First-principles data

Ca4NiPt4Ag [Pmmm] by r2SCAN => ΔE_f -0.8 eV per atom